With DFT (PBE), we obtain for the CuNiPtZn(110) surface (space group No. 25) (film thickness 6.5 Å) a mean distance to the nearest neighbour of 2.572 Å, a distance between the film's outermost nuclei of 4.633 Å and a shortest distance between two atoms of 2.530 Å. Calculations on the monoclinic hafnium oxide(001) surface (space group No. 14) (film thickness 7.9 Å) with DFT (PBE) yield a mean distance to the nearest neighbour of 1.993 Å, a distance between the film's outermost nuclei of 7.255 Å and a shortest distance between two atoms of 1.971 Å. Calculations on the AsGaInSb(11-20) surface (space group No. 156) (film thickness 4.4 Å) with DFT (PBE) yield a mean distance to the nearest neighbour of 2.548 Å, a distance between the film's outermost nuclei of 3.193 Å and a shortest distance between two atoms of 2.442 Å. With DFT (PBE), we obtain for the HfN<sub>2</sub>W(11-20) surface (space group No. 187) (film thickness 4.4 Å) a mean distance to the nearest neighbour of 2.103 Å, a distance between the film's outermost nuclei of 2.979 Å and a shortest distance between two atoms of 2.031 Å. Calculations on the baddeleyite-type NOTa(010) surface (film thickness 5.1 Å) with DFT (PBE) yield a mean distance to the nearest neighbour of 1.933 Å, a distance between the film's outermost nuclei of 3.966 Å and a shortest distance between two atoms of 1.885 Å. With DFT (PBE), we obtain for a (001) slab of YNbO<sub>4</sub> (yttrium niobate) (space group No. 13) (film thickness 10.6 Å) a mean distance to the nearest neighbour of 1.944 Å, a distance between the film's outermost nuclei of 10.02 Å and a shortest distance between two atoms of 1.824 Å. Calculations on the (11-20) surface of HgCd2ZnO4 (space group P3m1) (8.7 Å film) with DFT (PBEsol) yield a mean distance to the nearest neighbour of 2.039 Å, a distance between the film's outermost nuclei of 7.201 Å and a shortest distance between two atoms of 1.846 Å. Calculations on the alpha-PbO2-type germanium dioxide(001) surface (space group No. 60) (film thickness 4.8 Å) with DFT (PBE) yield a mean distance to the nearest neighbour of 1.758 Å, a distance between the film's outermost nuclei of 4.162 Å and a shortest distance between two atoms of 1.751 Å. With DFT (PBE), we obtain for the CoRu(10-10) surface (space group No. 164) (film thickness 6.9 Å) a mean distance to the nearest neighbour of 2.481 Å, a distance between the film's outermost nuclei of 5.290 Å and a shortest distance between two atoms of 2.399 Å. With DFT (PBE), we obtain for the Al<sub>2</sub>C<sub>2</sub>Ca(110) surface (space group No. 10) (film thickness 7.5 Å) a mean distance to the nearest neighbour of 2.049 Å, a distance between the film's outermost nuclei of 5.058 Å and a shortest distance between two atoms of 1.897 Å. With PBE+D3(BJ), we obtain for a sheet of SnGeS4 (space group P2/m) (2 layers) a mean distance to the nearest neighbour of 2.461 Å, a height between the outermost atoms of 8.720 Å and a mean spacing of the layers of 5.801 Å. Calculations on the B<sub>3</sub>Ru<sub>2</sub>(10-10) surface (space group No. 194) (film thickness 10.0 Å) with DFT (PBEsol) yield a mean distance to the nearest neighbour of 2.004 Å, a distance between the film's outermost nuclei of 8.165 Å and a shortest distance between two atoms of 1.751 Å.